Calculated properties

| Crystal | Case | Theory | Remark | Intrinsic coercive field from the path's steepest slope (forward) [MV/cm] | Intrinsic coercive field from the path's steepest slope (backward) [MV/cm] |
|---|---|---|---|---|---|
| Hf$_{0.5}$Zr$_{0.5}$O$_{2}$:(Sc,W) in the polar Pca2₁ phase, on 12.5% and 6.25% of cation sites respectively | stress-free, single Hf$_{13}$Zr$_{13}$Sc$_{4}$W$_{2}$O$_{64}$ special quasirandom structure, collective polarization reversal through the Pbcm intermediate with oxygen crossing the cation planes | GGA-PBEsol | the same calculation in r2SCAN+rVV10 missed its lab check; real films switch at far lower fields | 17.2 | 16.8 |
| polar orthorhombic (Pca21) HfO2 with Y on 12.5% of the cation sites and compensating vacancies on 3.12% of the O sites | (111) film at +2% biaxial strain, one quasi-random Hf28Y4O62 cell, uniform polarization reversal with oxygen crossing the cation planes, through Pbcm | LDA | the same calculation in r2SCAN+rVV10 missed its lab check; real films switch at far lower fields | 25.0 | 30.5 |
| Hf$_{0.5}$Zr$_{0.5}$O$_{2}$:Ba (Pca2₁, 3.12% cation-site substitution, 1.56% of O sites vacant for charge balance) | (111) thin film, in-plane biaxial strain -3%, one Zr$_{16}$Hf$_{15}$BaO$_{63}$ quasirandom supercell, homogeneous ferroelectric switching along the Pbcm path in which O²⁻ penetrates the cation planes | GGA-PBEsol | the same calculation in r2SCAN+rVV10 missed its lab check; real films switch at far lower fields | 15.6 | 18.0 |
| HfO$_{2}$:(Al,Ta) in the polar Pca2₁ phase, on 6.25% and 6.25% of cation sites respectively | -2% biaxially strained (001) film, disorder represented by a single Hf$_{28}$Al$_{2}$Ta$_{2}$O$_{64}$ SQS, concerted polarization flip along the tetragonal pathway | r2SCAN+rVV10 | this method missed its lab check; real films switch at far lower fields | 19.0 | 19.7 |